Calculated properties

AlMnSi (Pnma), (010) surface plane, 4.5 Å thick film
functional: r2SCAN
remark: doubtful
work function Φ: 4.3 eV

ordered ScSe₀.₈S₀.₂ (I4/m), (100) surface plane, 8.5 Å thick film
functional: r2SCAN
work function Φ: 2.8 eV

Mo4Cr (I4/m), (110) surface, 4.9 Å film
functional: HISS
work function Φ: 4.3 eV

Pd₃Co (I4/mmm), (100) surface plane, 3.8 Å thick film
functional: PBEsol
work function Φ: 5.0 eV

NiIr₂Ge₄, (001) thin film, film thickness ~11 Å, plane indexed on the ordered lattice, Pt replacing the outermost Ir atoms
functional: MS1
work function Φ: 4.8 eV

SnAgPd₄ (C2/m), (100) surface plane, 4.2 Å thick film
functional: HSE06
work function Φ: 4.5 eV

GaV₂C (P6₃/mmc), (101̄0) surface plane, 12.6 Å thick film
functional: rev-vdW-DF2
work function Φ: 4.1 eV

Nb₄O₅ (P4₂/nmc), (001) surface plane, 4.8 Å thick film
functional: SG4
work function Φ: 3.9 eV

Rh5Cu (C2/m), (010) surface, 7.5 Å film
functional: PBEsol
work function Φ: 5.2 eV

Ga₄Mn₂Sc (I4/mmm), (101) surface plane, 11.9 Å thick film
functional: r2SCAN
work function Φ: 4.6 eV

Sn₂Al₂GaRhSc₃, (010) thin film, t_film ≈ 12 Å, surface ∥ parent {10-10}_hex
functional: LDA
work function Φ: 3.6 eV

CuP₄ (P2₁/c), (010) surface plane, 7.3 Å thick film
functional: v2-sregTM
work function Φ: 5.2 eV